formula & symmetry & case & theory & average Pt 4f7/2 core-electron binding energy (CEBE) in the core-hole approach [eV] & largest Pt 4f7/2 core-level shift between any two sites [eV] \\
\hline
BaPt2Bi2 & P4/nmm & element: Pt & r2SCAN, with a core hole & 71.27 & 0.37 \\